First-principles data

RPBE on rescaled r²SCAN geometries predicts that a free-standing (001) nanofilm (thickness 1.17 nm) of molybdenum disilicide (space group I4/mmm) (9 atomic layers, Si termination top and bottom, bulk-truncated d<sub>12</sub>(Si–Mo) = 1.29 Å, ordered N adatoms (9.7 nm⁻²) on the top face only) (remark: not checked against measurements) has a [E(slab + n N) − E(slab) − (n/2) E(N<sub>2</sub>)]/n without ZPE of -0.18 eV. PBEsol on rescaled r²SCAN geometries predicts that a free-standing (111) nanofilm (thickness 0.87 nm) of titanium disilicide (space group Fddd) (axes labelled so that a is shortest and c longest, 14-layer slab, both surfaces Si-terminated, cut plane 0.28 Å above the next Si layer, 4.4 N atoms/nm² in an ordered overlayer on the upper surface) (remark: not checked against measurements; for the clean film: partly reconstructed from the ideal cut) has a [E(slab + n N) − E(slab) − (n/2) E(N<sub>2</sub>)]/n without ZPE of -1.29 eV.